Computed values

Formula & Space group & System & Theory & Result \\
\hline
BaGe3Te4 & Pm & - & HSE06 & strong-absorption edge at α = 10 × 10⁴ cm⁻¹ 1.437 eV; power reflection coefficient at 589 nm 40.62 %; n at 589 nm 4.005; k at 589 nm 1.389; n at 193 nm 1.310; k at 193 nm 2.060 \\
Hg4Zn3Se2Te5 & R3m & +1.5% shear strain between [1-100] and [0001] & r²SCAN & strain energy per atom 0.319 meV per atom; shear stress 0.233 GPa \\